{"compound": "SiMe3(OEt) adsorbed on bare β-Mo2N(001)", "system": "intact molecule, surface coverage 0.69 nm^-2", "method": "r2SCAN+rVV10", "remark": "the surface is metastable, as it has a lower form", "shortest O(adsorbate)-Mo(surface) bond length [angstrom]": 2.34, "largest Si-O bond length change, adsorbed minus free molecule [angstrom]": 0.047, "largest C-O bond length change, adsorbed minus free molecule [angstrom]": 0.033, "largest C-H bond length change, adsorbed minus free molecule [angstrom]": 0.016}
{"compound": "MeSO3H adsorbed on bare Mo(110)", "system": "intact molecule, surface coverage 0.89 nm^-2", "method": "vdW-DF2", "remark": "at best metastable, as a reacted form is lower in r2SCAN+rVV10", "shortest O(adsorbate)-Mo(surface) bond length [angstrom]": 2.50}